First-principles data

According to DFT (PBEsol), SrFe2ZrO6 (P4/mmm) (at 8 GPa) has a net moment of 0.33 μB per atom.